Calculated properties

## cubic BaF2(110)/cubic HfO2(110) heterointerface
r2SCAN+rVV10 with HSE06 band edges results
valence offset (film less substrate): -3.84 eV
conduction offset (film less substrate): -0.434 eV

## Be5Zn7AsP7 (P-4m2)
r²SCAN results
strain at the best match to Si(001) that keeps its symmetry: 0.0 %
smallest cell that fits Si(001) within 2%: 59 Å²
strain at the best simple match to Si(001) that keeps its symmetry: 0.0 %
strain at the best simple match to Si(001): 0.0 %

## Hf5Ir2Sb (I4/mcm)
r²SCAN results
formation energy: -0.7 eV/atom

## 2D heterostructure WSeS/phosphorene
r2SCAN+rVV10 results
binding energy: 18.6 meV/Å²
spacing: 3.40 Å
interface dipole: -0.0269 eV